Relaxed structures from a DFT study of these cases:
- Si on Ga's site with added H near the interface of Al2SiO5 on GaN(0001)
- Si on Ga's site near the interface of Al2SiO5 on GaN(0001)

They can include metastable forms and reference structures, such as a clean host or a free molecule. Learned potentials proposed many of the starting structures, and made any amorphous part.

A periodic cell (Al30Ga74H5N75O76Si16, charge +2), relaxed in HSE06:
276
Lattice="11.4785 0 0 -0.4415 11.47 0 0.5053 -0.5656 23.5528" pbc="T T T"
N 3.582 0.93 0.025
N 0.47 1.664 0.066
N 2.696 3.962 0.099
N 8.084 5.545 0.078
N 10.296 7.839 0.075
N 7.239 8.605 0.082
N 0.991 10.133 0.051
N 9.393 10.871 0.068
Ga 8.478 0.731 0.461
Ga 5.375 1.505 0.47
Ga 7.577 3.726 0.538
Ga 3.632 7.52 0.499
Ga 10.689 3.004 0.637
Ga 4.506 4.507 0.573
Ga 1.42 5.295 0.631
Ga 9.88 6.001 0.613
Ga 6.697 6.803 0.595
Ga 5.853 9.835 0.56
Ga 2.81 10.563 0.563
Ga 2.239 2.195 0.691
Ga 0.594 8.328 0.66
Ga 8.962 9.084 0.7
Ga -0.326 11.382 0.715
N 8.499 0.694 2.454
N 5.379 1.464 2.462
N 7.599 3.728 2.523
N 3.606 7.534 2.517
N 2.742 10.627 2.542
N 2.294 2.19 2.624
N 10.696 2.978 2.594
N 4.506 4.494 2.558
N 1.428 5.287 2.597
N 9.825 6.034 2.581
N 6.725 6.77 2.563
N 0.575 8.327 2.603
N 8.981 9.097 2.624
N 5.854 9.871 2.639
N -0.344 11.378 2.64
Ga 6.74 0.274 3.075
Ga 4.943 6.279 3.142
Ga 7.229 8.517 3.111
Ga 4.003 9.307 3.091
Ga 3.64 0.924 3.19
Ga 0.53 1.7 3.247
Ga 8.925 2.471 3.165
Ga 5.829 3.239 3.158
Ga 2.751 3.992 3.196
Ga 11.144 4.76 3.211
Ga 8.053 5.504 3.18
Ga 1.883 7.047 3.238
Ga 10.293 7.805 3.229
Ga 0.996 10.115 3.235
Ga 9.358 10.897 3.216
N 6.734 0.235 5.075
N 8.925 2.46 5.13
N 5.825 3.236 5.138
N 4.946 6.291 5.115
N 7.188 8.55 5.12
N 4.057 9.331 5.125
Ga 5.862 9.878 5.062
N 3.635 0.918 5.16
N 0.541 1.691 5.201
N 2.753 3.987 5.175
N 11.141 4.758 5.164
N 8.036 5.527 5.159
N 1.888 7.061 5.203
N 10.274 7.826 5.184
N 0.997 10.117 5.191
N 9.361 10.883 5.17
Ga 11.577 -0.093 5.828
Ga 8.496 0.69 5.792
Ga 5.38 1.462 5.776
Ga 2.312 2.203 5.812
Ga 10.689 2.974 5.785
Ga 7.599 3.727 5.762
Ga 4.512 4.524 5.762
Ga 1.427 5.263 5.792
Ga 9.816 6.034 5.773
Ga 6.686 6.782 5.758
Ga 3.662 7.546 5.797
Ga 0.562 8.339 5.827
Ga 8.937 9.097 5.793
Ga 2.756 10.617 5.827
H 5.57 9.811 6.995
N 8.48 0.677 7.739
N 5.366 1.484 7.728
N 10.689 2.967 7.734
N 7.589 3.723 7.717
N 1.42 5.261 7.739
N 9.795 6.037 7.718
N 8.898 9.067 7.749
N 11.557 -0.107 7.795
N 2.322 2.207 7.787
N 4.529 4.66 7.775
N 6.547 6.755 7.77
N 3.742 7.458 7.804
N 0.582 8.342 7.783
N 2.755 10.577 7.799
N 5.784 9.865 7.978
Ga 8.03 5.507 8.314
Ga 6.713 0.258 8.391
Ga 3.636 0.907 8.431
Ga 0.52 1.694 8.397
Ga 8.935 2.466 8.381
Ga 5.821 3.268 8.378
Ga 2.736 4.014 8.408
Ga 11.128 4.749 8.359
Si 4.935 6.276 8.396
Ga 1.872 7.02 8.399
Ga 10.273 7.811 8.367
Ga 7.155 8.546 8.413
Ga 9.335 10.858 8.432
Ga 3.998 9.287 8.545
Ga 0.974 10.131 8.487
N 8.059 5.538 10.225
N 4.931 6.253 10.18
N 6.699 0.233 10.293
N 8.939 2.485 10.334
N 5.801 3.267 10.312
N 11.152 4.747 10.3
N 1.878 7.039 10.315
N 10.298 7.806 10.297
N 7.129 8.562 10.328
N 3.631 0.902 10.393
N 0.496 1.689 10.354
N 2.728 4.005 10.361
N 9.295 10.853 10.402
N 4.045 9.279 10.451
N 0.965 10.166 10.492
Ga 2.276 2.197 10.897
Ga 7.593 3.783 10.867
Ga 9.821 6.033 10.853
Ga 6.713 6.766 10.872
Ga 5.832 9.887 10.939
Ga 8.433 0.713 10.986
Ga 5.39 1.466 10.968
Ga 10.691 3 10.987
Ga 4.482 4.496 11.038
Ga 1.406 5.288 10.978
Ga 0.568 8.317 10.955
Ga 8.91 9.017 11.017
Ga 11.472 -0.062 11.057
Ga 3.604 7.5 11.101
Ga 2.785 10.592 11.166
H 9.033 8.653 12.495
O 6.782 6.375 12.641
O 6.015 10.389 12.624
O 2.225 2.086 12.749
O 7.556 3.821 12.705
O 9.767 5.664 12.682
O 0.986 8.182 12.748
O 8.346 1.087 12.84
O 5.447 1.819 12.812
O 3.568 6.979 12.838
O 11.078 0.376 12.898
O 11.096 3.156 12.878
O 4.161 4.163 12.897
O 1.149 5.448 12.859
O 3.296 10.433 12.911
Al 7.108 2.256 13.434
Al 0.605 1.778 13.527
Al 11.1 4.827 13.506
Al 8.171 5.423 13.504
Al 3.852 2.223 13.617
Al 2.153 6.621 13.787
Al 9.498 0.177 13.893
O 8.141 10.079 14.008
Si 6.455 10.078 14.107
Si 0.557 8.798 14.185
Al 6.327 7.038 14.254
Si 4.282 4.754 14.437
Si 2.856 10.789 14.407
O 10.494 8.83 14.456
O 1.325 10.185 14.456
O 8.1 7.028 14.564
O 5.918 8.644 14.581
O 3.433 0.888 14.656
O 8.802 4.478 14.849
O 5.567 5.586 14.826
Al 8.833 8.612 14.843
O 7.127 2.406 15.1
O 4.093 3.245 15.123
O 2.96 5.504 15.09
O 1.173 7.521 15.066
O 6.491 -0.294 15.182
O 0.778 1.725 15.196
O 11.202 5.255 15.273
O 9.723 0.75 15.463
O 3.556 10.284 15.855
Si 9.772 4.763 16.036
Al 0.112 6.759 16.43
O 8.598 9.198 16.413
Al 1.087 0.849 16.588
Si 6.69 2.439 16.595
Al 5.619 -0.373 16.664
O 5.322 1.524 16.845
Al 3.648 2.407 16.757
O 10.109 3.384 16.868
O 9.686 6.124 16.947
O 0.787 10.603 16.893
Al 9.5 1.339 17.015
O 1.774 3.514 16.977
Al 2.781 5.043 16.97
O 6.62 3.889 17.239
O 2.71 0.996 17.316
O 1.474 6.188 17.419
O 11.178 8.168 17.372
Al 2.665 10.65 17.407
O 7.792 1.611 17.546
Al 11.713 3.25 17.707
O 4.02 3.897 17.739
O 3.899 6.624 17.708
O 6.708 6.783 17.764
Si 8.15 9.689 17.829
O 6.54 10.126 17.774
O 11.306 1.395 17.883
Si 0.406 9.433 17.967
O 9.382 -0.293 18.216
Al 8.435 6.738 18.231
O 2.034 9.062 18.197
O 4.224 10.807 18.223
Si 5.319 6.903 18.545
Al 2.415 7.331 18.451
Al 5.565 4.087 18.601
O 8.456 8.444 18.828
Al 10.759 0.142 19.247
O 11.325 4.098 19.174
Al 5.452 10.064 19.226
O 11.253 10.191 19.209
O 8.845 5.321 19.276
O 4.973 8.303 19.321
Al 7.54 1.726 19.398
O 9.159 2.551 19.488
O 5.373 5.584 19.569
O 6.199 2.818 19.653
Si 9.77 4.098 19.669
O 7.107 0.071 19.977
O 2.081 6.97 20.058
O 10.689 0.898 20.899
O 5.354 10.027 21.096
O 1.747 -0.376 21.32
O 1.421 2.567 21.325
O 10.132 3.827 21.299
O 2.33 4.724 21.319
O 9.393 7.297 21.337
O 7.656 1.961 21.359
O 4.613 2.621 21.432
O 6.356 7.486 21.379
O 2.935 9.04 21.401
O 8.039 9.846 21.376
Al 9.438 2.151 21.51
Si 6.243 2.936 21.506
O 6.703 4.477 21.511
Al 5.664 5.863 21.499
O 0.311 6.03 21.485
Si 2.408 6.353 21.499
O 4.048 6.677 21.53
Al 4.617 8.428 21.509
O 0.235 8.646 21.466
Si 6.758 10.798 21.485
Al 0.469 4.23 21.573
Al 7.931 8.131 21.71
Al 0.832 0.99 21.756
Al 3.051 3.206 21.799
Si 1.52 9.588 21.824
Si 10.886 7.312 21.868
H 4.026 0.373 22.559
H 8.564 4.983 22.611
H 9.914 10.226 22.604
N 7.18 -0.348 23.274
N 9.473 1.937 23.42
N 6.32 2.694 23.425
N 2.314 6.517 23.381
N 11.696 4.172 23.526
N 5.474 5.704 23.536
N 4.638 8.741 23.527

A periodic cell (Al30Ga74H5N75O76Si16, charge +1, net moment 1 μB), relaxed in HSE06:
276
Lattice="11.4785 0 0 -0.4415 11.47 0 0.5053 -0.5656 23.5528" pbc="T T T"
N 3.585 0.927 0.047
N 0.467 1.665 0.072
N 2.694 3.964 0.103
N 8.074 5.552 0.09
N 10.282 7.848 0.082
N 7.235 8.604 0.063
N 0.993 10.138 0.058
N 9.379 10.871 0.09
Ga 8.458 0.727 0.494
Ga 5.383 1.496 0.499
Ga 7.571 3.732 0.549
Ga 3.633 7.538 0.532
Ga 10.684 3.004 0.649
Ga 4.507 4.513 0.582
Ga 1.42 5.3 0.639
Ga 9.872 6.008 0.622
Ga 6.693 6.824 0.627
Ga 5.847 9.835 0.567
Ga 2.816 10.558 0.599
Ga 2.24 2.195 0.7
Ga 0.586 8.333 0.666
Ga 8.934 9.083 0.732
Ga -0.334 11.382 0.724
N 8.47 0.69 2.484
N 5.395 1.449 2.489
N 7.596 3.741 2.527
N 3.612 7.564 2.539
N 5.846 9.881 2.543
N 2.292 2.195 2.63
N 10.688 2.98 2.6
N 4.508 4.497 2.56
N 1.428 5.295 2.598
N 9.823 6.04 2.584
N 6.723 6.81 2.59
N 0.561 8.333 2.603
N 2.758 10.618 2.567
N -0.347 11.38 2.645
N 8.944 9.1 2.652
Ga 4.943 6.289 3.147
Ga 6.715 0.192 3.165
Ga 3.644 0.925 3.198
Ga 8.909 2.467 3.171
Ga 5.83 3.232 3.164
Ga 2.753 3.998 3.199
Ga 11.14 4.766 3.213
Ga 8.043 5.525 3.182
Ga 1.884 7.063 3.234
Ga 10.273 7.818 3.233
Ga 7.154 8.592 3.206
Ga 4.077 9.339 3.176
Ga 1.003 10.117 3.237
Ga 9.348 10.9 3.225
Ga 0.527 1.702 3.252
N 6.718 0.192 5.133
N 8.922 2.465 5.133
N 5.825 3.243 5.141
N 4.945 6.292 5.112
N 3.632 0.929 5.164
N 0.541 1.698 5.203
N 2.754 3.994 5.176
N 11.14 4.761 5.164
N 8.04 5.529 5.155
N 1.874 7.063 5.193
N 10.269 7.83 5.185
N 7.152 8.586 5.175
N 4.069 9.341 5.158
N 0.989 10.123 5.19
N 9.362 10.89 5.177
Ga 6.691 6.793 5.745
Ga 11.573 -0.089 5.827
Ga 8.482 0.692 5.789
Ga 5.388 1.462 5.775
Ga 2.315 2.209 5.809
Ga 10.685 2.977 5.782
Ga 7.599 3.734 5.76
Ga 4.515 4.534 5.765
Ga 1.426 5.269 5.787
Ga 9.815 6.039 5.77
Ga 3.651 7.553 5.773
Ga 0.557 8.345 5.82
Ga 8.924 9.099 5.79
Ga 5.829 9.878 5.773
Ga 2.755 10.617 5.816
N 8.496 0.689 7.741
N 5.371 1.5 7.729
N 10.694 2.976 7.734
N 7.598 3.729 7.717
N 1.423 5.27 7.737
N 9.805 6.043 7.717
N 6.571 6.741 7.747
N 5.825 9.898 7.723
N 11.569 -0.098 7.796
N 2.325 2.222 7.785
N 4.538 4.674 7.778
N 3.723 7.45 7.766
N 0.585 8.351 7.778
N 8.912 9.076 7.751
N 2.758 10.595 7.788
Ga 6.713 0.223 8.337
Ga 8.037 5.516 8.302
Ga 3.643 0.919 8.414
Ga 0.527 1.702 8.388
Ga 8.939 2.47 8.372
Ga 5.827 3.277 8.368
Ga 2.748 4.028 8.397
Ga 11.135 4.757 8.351
Si 4.948 6.308 8.385
Ga 1.881 7.035 8.382
Ga 10.276 7.822 8.358
Ga 7.127 8.593 8.357
Ga 4.09 9.321 8.423
Ga 9.344 10.865 8.42
Ga 0.991 10.136 8.474
H 5.381 8.044 9.296
N 8.071 5.545 10.219
N 4.936 6.237 10.189
N 6.707 0.234 10.258
N 0.502 1.697 10.349
N 8.947 2.493 10.33
N 5.812 3.271 10.306
N 11.161 4.755 10.297
N 1.889 7.049 10.304
N 10.312 7.812 10.293
N 7.149 8.577 10.31
N 3.637 0.916 10.382
N 2.734 4.01 10.355
N 4.058 9.306 10.39
N 9.307 10.861 10.398
N 0.973 10.174 10.485
Ga 9.83 6.04 10.845
Ga 5.402 1.468 10.941
Ga 2.281 2.205 10.884
Ga 7.601 3.79 10.856
Ga 6.73 6.774 10.859
Ga 0.582 8.325 10.941
Ga 5.843 9.903 10.911
Ga 11.482 -0.055 11.045
Ga 8.436 0.718 10.961
Ga 10.698 3.007 10.977
Ga 4.488 4.488 11.031
Ga 1.417 5.298 10.961
Ga 8.929 9.026 11.001
Ga 3.615 7.522 11.074
Ga 2.796 10.603 11.129
H 9.02 8.638 12.479
O 6.794 6.383 12.632
O 6.009 10.394 12.606
O 2.23 2.097 12.741
O 7.565 3.829 12.698
O 9.776 5.67 12.679
O 0.989 8.181 12.741
O 8.346 1.093 12.824
O 5.455 1.825 12.793
O 1.163 5.456 12.848
O 3.574 7.007 12.82
O 11.083 0.384 12.891
O 11.102 3.163 12.874
O 4.165 4.164 12.893
O 3.292 10.421 12.885
Al 7.111 2.262 13.42
Al 0.612 1.784 13.516
Al 11.117 4.836 13.49
Al 8.178 5.429 13.494
Al 3.861 2.229 13.6
Al 2.16 6.641 13.766
Al 9.501 0.188 13.878
O 8.143 10.09 13.987
Si 6.457 10.085 14.086
Al 6.333 7.044 14.24
Si 0.559 8.804 14.173
Si 4.283 4.758 14.43
O 10.496 8.847 14.44
O 1.33 10.19 14.444
Si 2.865 10.786 14.382
O 3.449 0.885 14.629
O 8.105 7.038 14.557
O 5.924 8.65 14.564
O 5.567 5.594 14.814
Al 8.835 8.625 14.825
O 8.785 4.49 14.853
O 7.124 2.408 15.088
O 4.093 3.248 15.116
O 2.962 5.514 15.078
O 1.172 7.527 15.057
O 6.495 -0.293 15.168
O 0.785 1.723 15.185
O 11.2 5.259 15.259
O 9.721 0.756 15.453
O 3.56 10.282 15.835
Si 9.773 4.765 16.026
Al 0.114 6.762 16.423
O 8.601 9.223 16.392
Al 1.089 0.848 16.578
Si 6.692 2.439 16.586
Al 5.625 -0.371 16.651
Al 3.652 2.41 16.747
O 5.323 1.523 16.833
O 10.113 3.382 16.848
O 9.695 6.123 16.944
O 0.792 10.602 16.883
Al 9.5 1.339 17.009
O 1.776 3.52 16.964
Al 2.786 5.05 16.963
O 6.615 3.888 17.233
O 2.714 0.995 17.297
O 1.475 6.193 17.411
O 11.178 8.174 17.361
Al 2.67 10.647 17.387
O 7.791 1.612 17.538
Al 11.714 3.252 17.692
O 4.02 3.895 17.734
O 3.898 6.611 17.696
O 6.714 6.774 17.752
Si 8.155 9.694 17.815
O 6.545 10.133 17.766
O 11.311 1.396 17.873
Si 0.41 9.434 17.96
O 9.388 -0.289 18.208
Al 8.438 6.731 18.227
O 2.037 9.059 18.185
O 4.226 10.805 18.206
Si 5.322 6.896 18.533
Al 2.422 7.329 18.451
Al 5.565 4.085 18.6
O 8.465 8.443 18.802
Al 10.76 0.148 19.247
O 11.322 4.101 19.152
Al 5.451 10.057 19.216
O 11.258 10.197 19.199
O 8.846 5.313 19.27
O 4.971 8.303 19.281
Al 7.541 1.732 19.401
O 9.165 2.547 19.471
O 6.195 2.818 19.65
O 5.373 5.584 19.56
Si 9.775 4.092 19.662
O 7.109 0.078 19.979
O 2.073 6.959 20.053
O 10.689 0.901 20.899
O 5.35 10.022 21.079
O 1.743 -0.373 21.322
O 1.418 2.571 21.332
O 10.139 3.821 21.292
O 2.324 4.727 21.33
O 9.391 7.298 21.324
O 7.661 1.982 21.353
O 4.609 2.62 21.43
O 6.348 7.492 21.365
O 2.922 9.037 21.385
O 8.035 9.84 21.36
Al 9.439 2.149 21.527
Si 6.238 2.937 21.518
O 6.687 4.481 21.514
Al 5.657 5.874 21.514
O 0.307 6.037 21.497
Si 2.404 6.358 21.504
O 4.042 6.681 21.522
Al 4.605 8.436 21.538
O 0.229 8.652 21.475
Si 6.755 10.793 21.483
Al 0.468 4.235 21.597
Al 7.927 8.127 21.715
Al 0.83 0.992 21.766
Al 3.05 3.208 21.808
Si 1.517 9.592 21.834
Si 10.876 7.319 21.878
H 4.036 0.364 22.581
H 8.542 5 22.624
H 9.89 10.223 22.626
N 7.177 -0.344 23.26
N 9.467 1.935 23.432
N 6.315 2.691 23.429
N 2.313 6.525 23.387
N 11.691 4.174 23.535
N 5.471 5.716 23.548
N 4.629 8.743 23.508

A periodic cell (Al30Ga74H5N75O76Si16), relaxed in HSE06:
276
Lattice="11.4785 0 0 -0.4415 11.47 0 0.5053 -0.5656 23.5528" pbc="T T T"
N 3.586 0.93 0.045
N 0.47 1.665 0.069
N 2.695 3.964 0.097
N 8.075 5.552 0.083
N 10.281 7.849 0.074
N 7.236 8.606 0.054
N 0.994 10.139 0.051
N 9.381 10.873 0.084
Ga 8.459 0.727 0.497
Ga 5.384 1.499 0.504
Ga 7.571 3.732 0.55
Ga 3.635 7.539 0.535
Ga 4.508 4.515 0.583
Ga 1.421 5.298 0.639
Ga 9.873 6.009 0.619
Ga 6.695 6.825 0.625
Ga 5.847 9.835 0.567
Ga 2.817 10.56 0.6
Ga 2.243 2.197 0.705
Ga 10.685 3.003 0.651
Ga 0.585 8.335 0.662
Ga 8.935 9.084 0.728
Ga -0.332 11.383 0.726
N 8.472 0.689 2.481
N 5.396 1.454 2.488
N 7.595 3.739 2.52
N 3.612 7.566 2.53
N 5.846 9.884 2.534
N 2.295 2.199 2.631
N 10.69 2.979 2.597
N 4.511 4.499 2.552
N 1.431 5.292 2.591
N 9.828 6.041 2.574
N 6.726 6.811 2.58
N 0.559 8.337 2.594
N 8.946 9.103 2.643
N 2.758 10.622 2.562
N -0.345 11.382 2.643
Ga 6.715 0.194 3.169
Ga 3.646 0.927 3.207
Ga 8.91 2.468 3.174
Ga 5.829 3.238 3.177
Ga 2.761 4.003 3.214
Ga 11.144 4.766 3.215
Ga 8.048 5.524 3.176
Ga 4.945 6.291 3.151
Ga 1.88 7.064 3.228
Ga 10.272 7.82 3.235
Ga 7.155 8.594 3.206
Ga 4.078 9.341 3.179
Ga 1.006 10.118 3.243
Ga 9.35 10.899 3.231
Ga 0.531 1.704 3.259
N 6.717 0.197 5.128
N 8.925 2.463 5.13
N 5.823 3.256 5.146
N 8.053 5.521 5.132
N 4.948 6.302 5.1
N 4.069 9.345 5.145
N 3.635 0.931 5.166
N 0.547 1.7 5.205
N 2.767 4.003 5.183
N 11.144 4.757 5.16
N 1.859 7.061 5.171
N 10.265 7.832 5.181
N 7.153 8.589 5.16
N 0.993 10.124 5.189
N 9.365 10.889 5.177
Ga 6.705 6.787 5.738
Ga 11.577 -0.088 5.833
Ga 8.482 0.691 5.793
Ga 5.391 1.472 5.785
Ga 2.324 2.217 5.821
Ga 10.688 2.976 5.787
Ga 7.602 3.736 5.765
Ga 4.525 4.564 5.816
Ga 1.429 5.271 5.794
Ga 9.819 6.037 5.771
Ga 3.637 7.553 5.766
Ga 0.553 8.345 5.823
Ga 8.917 9.097 5.805
Ga 5.829 9.877 5.779
Ga 2.762 10.615 5.833
N 8.499 0.687 7.74
N 5.374 1.518 7.733
N 10.696 2.971 7.736
N 7.606 3.719 7.716
N 1.419 5.263 7.739
N 9.819 6.036 7.714
N 6.644 6.715 7.691
N 3.646 7.458 7.712
N 5.829 9.911 7.715
N 11.574 -0.095 7.797
N 2.336 2.235 7.79
N 4.559 4.741 7.809
N 0.569 8.354 7.777
N 8.901 9.076 7.757
N 2.769 10.593 7.796
Ga 6.709 0.224 8.334
Ga 8.047 5.51 8.292
Ga 3.65 0.917 8.413
Ga 0.538 1.705 8.388
Ga 8.939 2.464 8.373
Ga 5.816 3.316 8.37
Ga 2.785 4.057 8.399
Ga 11.141 4.751 8.353
Ga 1.869 7.035 8.374
Ga 10.264 7.824 8.358
Ga 7.088 8.56 8.383
Ga 4.116 9.269 8.443
Ga 9.342 10.857 8.417
Si 4.996 6.503 8.46
Ga 1.002 10.135 8.472
H 5.363 7.921 9.06
N 8.065 5.542 10.218
N 6.707 0.22 10.259
N 8.947 2.49 10.332
N 5.815 3.253 10.312
N 11.161 4.751 10.302
N 4.927 6.196 10.268
N 1.895 7.048 10.306
N 10.316 7.804 10.293
N 7.185 8.574 10.34
N 3.636 0.915 10.383
N 0.503 1.694 10.352
N 2.729 4 10.361
N 4.047 9.309 10.407
N 9.311 10.867 10.392
N 0.972 10.17 10.488
Ga 9.824 6.036 10.838
Ga 5.404 1.455 10.936
Ga 2.283 2.201 10.882
Ga 7.596 3.789 10.85
Ga 6.713 6.779 10.864
Ga 0.585 8.32 10.938
Ga 5.844 9.875 10.899
Ga 11.482 -0.059 11.037
Ga 8.434 0.711 10.951
Ga 10.698 3.003 10.973
Ga 4.489 4.474 11.033
Ga 1.424 5.298 10.953
Ga 8.941 9.028 11.01
Ga 3.639 7.514 11.08
Ga 2.803 10.598 11.125
H 9.157 8.721 12.496
O 6.813 6.387 12.645
O 6 10.366 12.605
O 2.229 2.084 12.746
O 7.566 3.824 12.698
O 9.778 5.667 12.682
O 8.339 1.085 12.822
O 5.45 1.816 12.798
O 1.169 5.459 12.85
O 3.57 7.03 12.846
O 0.973 8.185 12.751
O 11.079 0.38 12.893
O 11.103 3.161 12.879
O 4.155 4.15 12.907
O 3.285 10.471 12.897
Al 7.106 2.258 13.413
Al 0.608 1.778 13.513
Al 11.125 4.837 13.479
Al 8.179 5.426 13.488
Al 3.859 2.235 13.6
Al 2.156 6.648 13.768
Al 9.496 0.185 13.87
O 8.136 10.087 13.995
Si 6.449 10.078 14.085
Al 6.34 7.042 14.245
Si 0.559 8.81 14.184
Si 4.278 4.76 14.434
Si 2.858 10.809 14.392
O 10.504 8.85 14.492
O 1.329 10.197 14.457
O 8.113 7.04 14.571
O 5.929 8.645 14.587
O 3.441 0.908 14.666
O 5.559 5.599 14.82
Al 8.833 8.628 14.83
O 8.758 4.493 14.866
O 7.118 2.399 15.085
O 4.098 3.252 15.128
O 2.954 5.508 15.085
O 1.175 7.531 15.068
O 6.484 -0.298 15.166
O 0.771 1.712 15.186
O 11.188 5.26 15.254
O 9.709 0.75 15.45
O 3.553 10.291 15.844
Si 9.763 4.767 16.02
Al 0.109 6.762 16.421
O 8.599 9.221 16.401
Al 5.617 -0.378 16.65
Al 1.083 0.841 16.578
Si 6.683 2.435 16.58
Al 3.648 2.394 16.733
O 5.32 1.515 16.837
O 10.103 3.378 16.839
O 9.694 6.12 16.948
O 0.785 10.596 16.891
Al 9.493 1.345 17.001
O 1.762 3.515 16.951
Al 2.776 5.038 16.954
O 6.599 3.883 17.229
O 2.703 0.992 17.312
O 1.47 6.185 17.41
O 11.177 8.162 17.383
Al 2.664 10.646 17.396
O 7.787 1.614 17.536
Al 11.704 3.248 17.68
O 4.002 3.88 17.738
O 3.895 6.608 17.697
O 6.712 6.771 17.754
Si 8.149 9.694 17.82
O 6.54 10.131 17.768
O 11.302 1.393 17.869
Si 0.406 9.429 17.969
O 9.379 -0.289 18.214
Al 8.436 6.731 18.227
O 2.034 9.056 18.192
O 4.221 10.802 18.212
Al 2.416 7.321 18.448
Si 5.319 6.891 18.532
Al 5.55 4.076 18.598
O 8.457 8.441 18.808
O 11.317 4.099 19.14
Al 10.754 0.15 19.245
Al 5.448 10.054 19.217
O 11.251 10.198 19.203
O 8.843 5.312 19.271
O 4.97 8.3 19.279
Al 7.539 1.733 19.398
O 9.164 2.546 19.464
O 6.193 2.816 19.647
O 5.368 5.577 19.557
Si 9.773 4.089 19.657
O 7.102 0.081 19.979
O 2.07 6.955 20.052
O 10.689 0.902 20.897
O 5.35 10.02 21.078
O 1.742 -0.373 21.316
O 7.663 1.985 21.348
O 1.418 2.57 21.326
O 10.14 3.817 21.285
O 2.323 4.727 21.326
O 9.391 7.305 21.315
O 4.608 2.623 21.424
O 6.35 7.491 21.358
O 2.923 9.038 21.376
O 8.033 9.843 21.353
Al 9.439 2.148 21.528
Si 6.238 2.938 21.518
O 6.689 4.48 21.507
Al 5.659 5.873 21.515
O 0.295 6.032 21.487
Si 2.409 6.357 21.503
O 4.045 6.681 21.514
Al 4.605 8.436 21.538
O 0.233 8.649 21.467
Si 6.754 10.795 21.483
Al 0.467 4.235 21.599
Al 7.927 8.13 21.71
Al 0.831 0.992 21.765
Al 3.049 3.208 21.806
Si 1.519 9.592 21.831
Si 10.876 7.318 21.872
H 4.038 0.369 22.58
H 8.543 4.997 22.617
H 9.893 10.228 22.621
N 7.177 -0.341 23.256
N 9.468 1.934 23.429
N 6.315 2.692 23.422
N 2.312 6.525 23.379
N 11.692 4.173 23.53
N 5.472 5.717 23.538
N 4.629 8.744 23.502
